Calculated properties

SiH2CH3 adsorbed on Ru/Si-terminated CsCl-type RuSi(110) precovered with 3.1 PF3 per nm², 0.97 nm² cell by rev-vdW-DF2 -> Bader net charge Q_ads 0.20 e, adsorption-induced work function shift Δφ -0.29 eV, largest harmonic frequency of the adsorbed species 3045 cm⁻¹
hydroxylated α-Al2O3(0001) (15.3 bridging OH/nm²), band of the rock of CH3 bonded to Al (the higher in wavenumber of 2 such; 2 modes per cell) at the reacting site after the step O-SiMe3* + AlMe3 → O-AlMe2* + SiMe4 (earlier: SiMe3(NMe2) binds at O-H and loses NMe2 as HNMe2), 1.4 nm² cell by DFT-PBEsol (remark: not checked against measurements; the product may have lower forms; rough, from few k-points) -> IR intensity per cell summed over both in-plane directions 410 km/mol
a-InGaZnO (In:Ga:Zn = 5:1:3), nearest metal to an H on metal at an O vacancy holding two H (charge 0) by HSE06 ΔSCF on r2SCAN geometries (remark: not checked against measurements; a learned potential made the glass; some sites include a lasting rearrangement of the glass) -> In 3d BE shift vs. the defect-free film's In mean (average of 8 In sites) 0.02 eV, lowest In 3d chemical shift from the mean indium binding energy in the defect-free film (8 sites where the atom is indium) -0.64 eV, maximum ΔE_B(In 3d) over 8 In-occupied sites, referenced to the mean for In in the defect-free film 0.64 eV, 1σ scatter in ΔE_B(In 3d) over 8 sites where the atom is In 0.40 eV, mean In 3d binding-energy shift of the 4 sites coordinated by 4 O and 1 H, referenced to the mean for In in the defect-free film 0.12 eV, mean In 3d binding-energy shift of the 3 sites coordinated by 5 O and 1 H, referenced to the mean for In in the defect-free film -0.19 eV
gaseous Co(CO)(NO)(SMe2), name: carbonyl(dimethyl sulfide)(nitrosyl)cobalt by binary-encounter-Bethe (BEB) theory on G0W0 levels//ωB97X-D3(BJ) (remark: not checked against measurements; spin-contaminated) -> ⟨σ_ion v⟩ for Maxwellian electrons at kT_e = 2 eV 8.9e-16 m³/s, ⟨σ_ion v⟩ for Maxwellian electrons at kT_e = 3 eV 5.2e-15 m³/s, ⟨σ_ion v⟩ for Maxwellian electrons at kT_e = 5 eV 2.8e-14 m³/s, ⟨σ_ion v⟩ for Maxwellian electrons at kT_e = 10 eV 1.4e-13 m³/s
H/Si(100)-(2×1) (1 ML, one H per dimer atom), Cl atom (in Cl4HMo; bonded to Mo; 5.1 Å above the adsorbate-free surface's top heavy atom) of reacted MoOCl4 (split into Cl4Mo (on H) and O (on Si)), coverage 0.85 per nm² by r2SCAN ΔSCF on r2SCAN+rVV10 geometries (remark: its lab check passed, but had no case like this; other products may be lower; less sure, as electrons probably drifted into a level that the hole pulls down) -> Cl 2p3/2 BE (vs. E_vac of the adsorbate-free surface, one-point calibration to experiment) 203.27 eV
bare cubic TaN(100), distorted, surface Ta atom (bonded to H and 5 N; 0.6 Å below the adsorbate-free surface's top heavy atom; one of 3 alike) beside intact adsorbed SiH3(NiPr2), coverage 0.65 per nm² by r2SCAN+rVV10 (remark: the thin slab distorts; the surface is metastable, as it has a lower form; at best metastable, as a reacted form is lower) -> Ta–H bond length 2.00 Å, minimum Ta–N bond length 2.17 Å, longest Ta–N bond length 2.36 Å
diamond-cubic germanium, substitutional mercury, in its lowest form at each charge by DFT-r2SCAN -> ε(-2/-1) − E_v 0.21 eV, pressure coefficient of the (-1/-2) transition level relative to the valence band maximum 10 meV/GPa, pressure derivative of the (-1/-2) level depth below the conduction-band minimum 37 meV/GPa; vs experimental value: Ge (Fd-3m): defect level above the valence band 0.087 eV (for Hg, double acceptor, first level)
fluorinated monoclinic HfO2(001) surface with 7.6 bridging F atoms per nm², Ru atom (bonded to 10 C) of intact adsorbed Ru(EtCp)2, coverage 0.95 per nm² by r2SCAN on r2SCAN+rVV10 geometries (remark: one of several forms of this termination; the surface is metastable, as it has a lower form) -> Ru Bader charge (ground state) 0.60 e, Bader charge of Ru with the core hole (hole charge included) 0.37 e, increase in the adsorbate's Bader electron population with the core hole (an overestimate of the charge transfer) 0.08
a-In-Zn-O (cation ratio In:Zn = 1:2), Zn atom (bonded to 4 O at 1.90 to 2.20 Å), defect-free, quenched sample 3 by DFT-r2SCAN (remark: such values missed their lab check; a learned potential made the glass) -> electric quadrupole interaction constant C_Q(⁶⁷Zn) -26.1 MHz, asymmetry parameter of the nuclear quadrupole interaction 0.84
perovskite-type PbTiO3 in which zirconium replaces 4 of the titanium atoms in 8 formula units, one quasi-random cell, stress-free, space group Cc, pseudocubic axes a ≤ b ≤ c by r2SCAN+rVV10 (remark: this method missed its lab check; the cell is polar, so this may be a frozen ferroelectric's response) -> soft-mode frequency (E ∥ a) 45 cm⁻¹, frequency of the soft mode polarized along b 76 cm⁻¹, soft-mode wavenumber along c 76 cm⁻¹, relative contribution of the soft mode to the lattice dielectric constant along a 0.28, proportion of the ionic dielectric response along b arising from the soft phonon 0.32, soft-mode dielectric strength normalised to the sum over all polar phonons (E ∥ c) 0.32
2H-WS2:Fe (P63/mmc, [Fe] = 7.7×10²⁰ cm⁻³, 4.17% of W sites), bulk layered crystal, periodic array of neutral dopants, at the undoped r2SCAN+rVV10 lattice, site symmetry -6m2, no spin-orbit coupling by TASK on r2SCAN+rVV10 geometries (remark: not checked against measurements) -> computed E_g (undoped host) 1.373 eV
bixbyite In2O3 (space group Ia-3), N on O's site, net spin 1 μB at charge 0 and 0 μB at charge -1 by DFT-r2SCAN (remark: such values missed their lab check) -> energy released on relaxing charge state 0 from the equilibrium geometry of charge state -1 to its own 0.74 eV, Huang–Rhys factor on the q = 0 potential energy surface, starting from the q = -1 structure 21, ħω_eff, charge state q = 0, along the 0/-1 configuration coordinate 29 meV, energy released on relaxing charge state -1 from the equilibrium geometry of charge state 0 to its own 0.93 eV, Huang–Rhys factor on the q = -1 potential energy surface, starting from the q = 0 structure 23, ħω_eff, charge state q = -1, along the 0/-1 configuration coordinate 36 meV
hydroxylated wurtzite ZnO(0001), with 5.6 bridging OH per nm², surface O atom (bonded to H and 2 Zn; accepting an H bond from O; 0.1 Å above the adsorbate-free surface's top heavy atom) beside intact adsorbed SiH2I2, coverage 0.92 per nm² by r2SCAN+rVV10 (remark: the slab has an unscreened polarization field; at best metastable, as a reacted form is lower; a bond of the surface opens) -> O–H bond length 0.96 Å, minimum O–Zn bond length 2.10 Å, longest O–Zn bond length 2.12 Å, d(H···A) of the H-bond accepted from O 1.58 Å
PtSe2-supported ZrSSe layer (Se-Zr-S bottom to top) under the AbC AcB → AbC BaC sliding transition, sites lettered from the bottom, anions in capitals, strained to a common lattice by optB86b-vdW (remark: not checked against measurements) -> a-axis lattice constant 3.709 Å, change in the potential step ΔV = V(vacuum above) − V(vacuum below) -160.2 mV, 2D ferroelectric polarization (half the magnitude of the out-of-plane dipole change per area on switching) 0.709 pC/m
W/o-HfO2/W stack in short circuit ((001)-oriented Pca2_1 film, (110)-oriented metal), 8 cation planes thick, bcc W strained to fit the film, abrupt single-domain model, polarization counted from cubic fluorite, with 1/2 O added for each outermost cation at its top interface, polarized toward the top interface by PBEsol on r2SCAN+rVV10 geometries (remark: not checked against measurements) -> ΔΦ_Bn (top interface, vs. stoichiometric interface) -0.20 eV
Ni2Al3 (space group P-3m1), sodium incorporated on the nickel sublattice, rich limits set by the pure elements or spontaneous vacancies, ignoring other compounds by optB86b-vdW on r2SCAN geometries (remark: not checked against measurements) -> heat of solution of bulk sodium at the Ni-rich limit 3.98 eV, heat of solution of bulk sodium at the Al-rich limit 2.44 eV
A-lanthanum(III) oxide, chromium incorporated on the lanthanum sublattice, charge +3 by DFT-r2SCAN -> Q_La (Bader, single atom at r = 3.6 Å from the defect centre) 2.09 e, 3-atom average of the La net atomic charge (Bader) at 4.0 Å from the defect center 2.11 e, 2-atom average of the La net atomic charge (Bader) at 4.1 Å from the defect center 2.11 e, Q_O (Bader, single atom at r = 4.4 Å from the defect centre) -1.43 e
diamond (carbon), complex formed by substitutional oxygen and substitutional beryllium, charge -1, spin 1/2, about Cs symmetry, nucleus: C with 3 C at 1.48 to 1.49 Å, with the most spin by r2SCAN on HSE06 geometries (remark: in a test radical the isotropic part was over 25% off the all-electron value) -> isotropic HFCC for ¹³C 212 MHz, anisotropic ¹³C HFC A_aniso (A∥ = A_iso + 2A_aniso) 81.6 MHz
tantalum metal (space group P42/mnm), Pd impurity by DFT-r2SCAN (remark: this method missed its lab check) -> equilibrium E_a for interstitial diffusion, from the ground-state site 4.57 eV
gaseous MoCpMe(CO), name: carbonyl(cyclopentadienyl)(methyl)molybdenum by binary-encounter-Bethe (BEB) theory on G0W0 levels//ωB97X-D3(BJ) (remark: not checked against measurements; a ground state's spin is unsure) -> peak electron-impact TICS 25.1 Å², E(σ_max) for electron-impact ionization 72 eV
amorphous In-Ga-Zn oxide (In:Ga:Zn = 2:3:1), H atom (neighbours Ga at 1.69 Å (which has 3 O), In at 1.87 Å (4 O); nearest O at 2.71 and 2.73 Å) at an O vacancy holding two H (charge +2; as one H on metal and a hydroxyl; the missing O was bonded to 2 In and 1 Ga; nearest metals Ga at 1.8 Å, In at 2.1 Å, In at 2.5 Å, Ga at 2.9 Å and Zn at 3.1 Å) by HSE06 on r2SCAN geometries (remark: such values missed their lab check, which had only other elements; a learned potential made the glass) -> ²H C_Q 0.087 MHz, asymmetry parameter of the nuclear quadrupole interaction 0.07
amorphous SiO2 with 4.1 OH/nm², band of the Si-O stretch of O bonded to Hf and Si (mixed with the Si-O stretch of OH bonded to Si; the lower in wavenumber of 2 such; 4 modes per cell) at the reacting site after the step O-H* + (O)2Hf(C5H5)(NMe2)* → (O)3Hf(C5H5)* + HNMe2 (earlier: HfCp(NMe2)3 binds at O-H and loses NMe2 as HNMe2, then the grafted group loses NMe2 as HNMe2 to another O-H), 1.5 nm² cell by rev-vdW-DF2 (remark: such values missed their lab check in r2SCAN+rVV10; one small patch, and a learned potential made the glass; the product may have lower forms) -> intensity-weighted harmonic frequency ΣI_iω_i/ΣI_i 914 cm⁻¹
a-InGaZnO (In:Ga:Zn = 2:1:3), O atom (neighbours Zn at 1.87 Å (which has 3 O), Zn at 1.98 Å (4 O), Zn at 2.04 Å (4 O), Zn at 2.07 Å (5 O); 2.93 Å from the defect) at an O vacancy (charge +2; the missing O was bonded to 2 Ga and 1 Zn; nearest metals Ga at 1.4 Å, Zn at 2.2 Å, Ga at 2.5 Å, Zn at 2.7 Å and Zn at 2.8 Å), 1 eV broadening, energy scale calibrated to ZnO's measured peak by r2SCAN with half a core hole (remark: such values missed their lab check; a learned potential made the glass; includes a lasting rearrangement of the glass) -> oxygen K-edge XAS onset (0.25 Mb cross-section threshold) 531.90 eV, absorption-weighted mean photon energy ⟨E⟩ at the O K edge from 528 to 548 eV 538.83 eV, energy of the 1st of 3 peaks in the oxygen K-edge X-ray absorption spectrum 533.5 eV, O K-edge NEXAFS peak energy (2nd peak out of 3) 536.1 eV, position of the 3rd of 3 oxygen K-edge X-ray absorption peaks 543.1 eV
homogeneous gas-phase protolytic reaction between RuCl4 and HBr producing RuBrCl3 and HCl by PW6B95-D3(BJ) on a saddle from the learned potential OrbMol-v2 (remark: not checked against measurements; DFT didn't confirm this saddle; a ground state's spin is unsure) -> singlet TS electronic energy with respect to the isolated reactants 40.8 kJ/mol
O_i near the a-Al2O3/bixbyite In2O3(001) interface, 7.5 Å into the bixbyite In2O3 from interface 1, bonded to 1 In + 2 O at charge +2, bonded to 4 In at charge -2 by DFT-HSE06 (remark: one site in one model) -> total spin magnetization in charge state +2 0.00 μB, d_min of the O atom (bond to O, q = +2) 1.400 Å, intrinsic atomic orbital charge, O atom, q = +2 -0.01 e
single B atom inserted into amorphous Ti35Al15N50, mean over cells, no tunneling by PBEsol + harmonic transition-state theory on rescaled r2SCAN geometries and vibrations (remark: not checked against measurements; the glass itself settled at a site, which makes this unsure; the glass itself settled at a saddle, which makes this unsure; a most stable site has a host atom moved to another place, and a lower one may have been missed; a site's energy may be too low, if the glass itself settled; a cell of the glass isn't fully settled; the settled glass's own saddles weren't calculated, which makes the barrier unsure; for H in metallic glasses such barriers are mostly above the measured ones; a learned potential made the glass; may be off by several orders of magnitude) -> log10 diffusivity (m²/s, 25 °C) -58.5, log10 diffusivity (m²/s, 100 °C) -48.1, log10 diffusivity (m²/s, 400 °C) -29.6
freestanding (100)-oriented Hf0.5Zr0.5O2 thin film 4 cation layers thick, cut from the ferroelectric orthorhombic Pca2_1 phase, polar axis c, Hf and Zr in alternate planes, with 2 H2O taken up on each face per 26 Å² cell by one-shot HSE06 on r2SCAN+rVV10 orbitals and geometries (remark: the same calculation in r2SCAN+rVV10 missed its lab check) -> surface energy σ (mean of both faces, relative to the crystal and free H2O at 0 K) 0.01 J m-2
N_O near the Al2O3/Al0.25Ga0.75N(0001) interface, 1.7 Å into the amorphous Al2O3 from interface 2, the N face, (000-1), of Al0.25Ga0.75N against Al2O3, at a site bonded to 3 Al by DFT-r2SCAN (remark: one site in one model; a metastable level in HSE06; includes a wider rearrangement of the stack; not converged with the cell's size; the same calculation in HSE06 missed its lab check) -> trap energy E_T − E_V for the +2/+1 transition, with respect to the Al0.25Ga0.75N valence band 0.52 eV
an O vacancy with added H and NH2 near the interface of SiO2 on Si(001) (model 2), 0.8 Å into the Si from interface 1 by DFT-HSE06 (remark: one site in one model; this method missed its lab check) -> one third of the trace of the 29Si hyperfine tensor A, atom with the most spin, charge state +1 -303.0 MHz
O out-diffusion at the Al/Ru-terminated RuAl(110) surface, the most weakly bound atom of an adsorbed layer of 5.3 O atoms/nm² (4 per cell), with the others left on the surface, from its most stable site 2.15 to 4.3 Å deep to that up to 2.15 Å deep by BEEF-vdW on rescaled rev-vdW-DF2 geometries (remark: not checked against measurements) -> E_a (overall, without ZPE) 1.09 eV
elementary step CHCHCCHCCH* + * → CHCCHCCH* + CH* on Ir(100) by r2SCAN+rVV10//rev-vdW-DF2 (remark: the same calculation in rev-vdW-DF2 missed its lab check) -> E_TS − E_IS, with the adsorbed reactant as initial state 1.04 eV
beta-ZrF4 (100), ligand transfer F* + AlCl(CH3)2 → CH3* + AlFCl(CH3), which hands CH3 to a top Zr atom (originally bonded to 6 F; already with 1 CH3 in place of as many F), 1.54 nm² cell by r2SCAN+rVV10 (remark: not checked against measurements; the product has a lower form) -> reaction energy from the separated reactants to the separated products 0.92 eV, energy of the desorbed gaseous product relative to its adsorbed state 1.81 eV